First-principles data

DFT (r2SCAN) run on Ta5Ge3 (space group P63/mcm, #193) finished: nearest-neighbour Ta–Ge distance = 2.63 angstrom, first-neighbor distance r(Ta–Ta) = 2.65 angstrom
GW (G0W0 from r2SCAN) run on BaSrTiS4 (space group P21/m, #11) finished: computed smallest direct gap = 3.71 eV, quasi-particle pole strength at the valence band top = 0.76, Z(CBM) = 0.77, computed band-gap energy (incl. SOC) = 3.71 eV, computed minimum vertical band gap in the presence of SOC = 3.71 eV